First-principles data

Ni3Ge0.75Fe0.25 [Pm-3m], random alloy
functional: r2SCAN
volume: 11.0 Å³ per atom

YPd₂Si [Pnma, No. 62], migration of the Pd interstitial, path: the easiest that leads in all three directions
functional: r²SCAN on a learned potential's paths
migration barrier in all three directions: 1.08 eV

CaNi₂P₂ [I4/mmm, No. 139], (001) surface plane, top layer a half layer of Ca, then P
functional: r2SCAN
outer atoms move out from slab middle (Ca): -0.11 Å

alpha-quartz silica [P3₂21, No. 154], Ga-for-Si substitution complexed with a P-for-Si substitution
functional: r2SCAN
transition level above valence band (+1/0): -0.03 eV

InSiTe3 [P-31m], Te vacancy
functional: DD-RSH-CAM
remark: further charges may be stable
transition level above valence band (+2/0): 0.34 eV
transition level below conduction band (+2/0): 0.70 eV

ordered In₀.₂₅Ga₀.₇₅As [P4̄3m, No. 215], Ga monovacancy, defect formation energy minimized over growth conditions
functional: r²SCAN+rVV10 with HSE06 band edges
formation energy with Fermi level in mid gap: 2.59 eV

nickel hydrazinium sulfate [P1̄, No. 2], (001) surface plane, top layer H, then H and 2 O
functional: r²SCAN+U+rVV10
surface energy: 0.37 J/m²

AgAsTeO₆ [P3̄1c, No. 163], Mo-for-As substitution
functional: r²SCAN with HSE06 band edges
unpaired electrons (charge +1): 0.00
unpaired electrons (charge 0): 1

Zr₉Pt₁₁ [I4/m, No. 87], (101) surface plane, top layer ZrPt, then Pt and, on the other side, top layer ZrPt, then Zr
functional: r2SCAN
mean surface energy: 1.69 J/m²
mean tensile surface stress averaged over directions: 1.9 N/m

DyBi₂O₄I [P4/mmm, No. 123], F-for-O substitution
functional: r²SCAN with HSE06 band edges
remark: 4f levels left out
transition level above valence band (+1/0): 2.17 eV
transition level below conduction band (+1/0): 0.00 eV

orthorhombic dimolybdenum carbide, dilute vanadium-for-Mo substitution
functional: r2SCAN
heat of solution at saturation: 0.12 eV
change of volume: -2.3 Å³ per solute atom

Y₂PdAu [P2₁/m, No. 11], (100) surface plane, top layer 2 Y, then PdAu
functional: r2SCAN
work function: 3.08 eV

pyrochlore yttrium iridate, dilute solid solution of silicon
functional: r2SCAN
remark: it replaces Ir; with a chemical potential of -0.79 eV for the replaced atom
heat of solution from its element: -5.96 eV

In2Se2S [I41md], Sn on In's site, in the growth that favours it most
functional: r²SCAN+rVV10 with HSE06 band edges
formation energy with Fermi level at valence band top (charge +1): -0.73 eV
formation energy with Fermi level at valence band top (charge -1): 2.07 eV

LaOs2B2 [Fddd], (001) surface, ending in Os over LaB2
functional: r2SCAN
work function: 3.58 eV

4H-silicon carbide [P6₃mc, No. 186], interstitial C complexed with N at an interstitial site
functional: HSE06
metastable transition level above valence band (+1/0): 2.81 eV
metastable transition level below conduction band (+1/0): 0.33 eV
metastable transition level above valence band (0/-1): 2.50 eV
metastable transition level below conduction band (0/-1): 0.64 eV

CsTmZnSe3 [Cmcm], Li on Zn's site
functional: HSE06
remark: further charges may be stable; 4f levels left out
transition level above valence band (+1/-1): 0.17 eV
transition level below conduction band (+1/-1): 2.90 eV

Ba₂Mg(BO₃)₂ [R3̄m, No. 166], O monovacancy
functional: r²SCAN with HSE06 band edges
zero phonon line (electron capture at charge +1): 3.31 eV
relaxation energy (electron capture at charge +1): 1.20 eV
mean phonon energy (electron capture at charge +1): 84 meV
lower bound on the Huang Rhys factor (electron capture at charge +1): 14.3
classical barrier to nonradiative capture (electron capture at charge +1): 0.93 eV
emission peak if radiative (electron capture at charge +1): 2.11 eV

TmBe₁₃ [Fm3̄c, No. 226], (110) surface plane, top layer a half layer of TmBe, then Be
functional: r2SCAN
surface energy: 2.59 J/m²

CaLaFe₂O₆ [Pmn2₁, No. 31], (100) surface plane, top layer 2 O, then 2 Fe and, on the other side, top layer CaLaO₂, then 2 O
functional: r2SCAN
mean surface energy: 1.30 J/m²
mean tensile surface stress averaged over directions: 2.1 N/m

cubic indium(III) oxide, Hf-for-In substitution complexed with a Sn-for-In substitution
functional: HSE06
binding energy (positive if they attract) (Fermi level at the host's own trapped hole's level): -0.32 eV
binding energy (positive if they attract) (Fermi level at mid-gap): -0.32 eV
binding energy (positive if they attract) (Fermi level at the conduction band's bottom): -0.32 eV
binding energy (positive if they attract) (between neutral defects): -0.32 eV

Ba₃TiS₅ [I4/mcm, No. 140], Nb-for-Ti substitution
functional: r²SCAN+rVV10 with HSE06 band edges
remark: further charges may be stable
unpaired electrons (charge +1): 0.00
unpaired electrons (charge 0): 1

MoSn₂ [P6₂22, No. 180], (0001) surface plane, top layer a half layer of Sn, then Sn
functional: r2SCAN
tensile surface stress averaged over directions: 0.2 N/m

ZnBe₂Se₃ [Cc, No. 9], Zn antisite on the Be site, 4a site at x = 0.0, y = 0.25, z = 0.5, growth conditions giving the lowest defect formation energy
functional: r²SCAN with HSE06 band edges
formation energy with Fermi level at valence band top (charge 0): 0.11 eV
formation energy with Fermi level at valence band top (charge -2): 7.91 eV